Calculated properties

Within PBEsol, MnPdCuGe2 (I-4m2) (remark: without LO-TO splitting) is found to have a maximum zone-center phonon frequency (no LO-TO splitting) of 325 1/cm.

Within HSE06, Zr5TaIr2 (P-4m2) (remark: doubtful: it includes the strain energy of another functional's geometry) is found to have a ΔH_f of -0.46 eV per atom.

HgB2C8N8 (P-3m1) (+3% biaxial strain in the (0001) plane, other dimensions held) was studied in HSE06+D3, where its lowest ω_opt(Γ) (< 0 if imaginary) equals 50.36 1/cm.

Within PBE0+SOC, InGa4Al2As7 (R3m) (constrained to the InGa4Al2P7 lattice) is found to have a calculated minimum vertical band gap of 2.303 eV.